{"formula": "ordered ZnS0.5Se0.5", "sg": "P3m1, #156", "case": "neutral S_{Se} (site 2 of 2), 32-atom supercell, elemental reference states", "xc": "rev-vdW-DF2", "remark": "doubtful: it includes the strain energy of another functional's geometry", "formation energy [eV]": -0.50}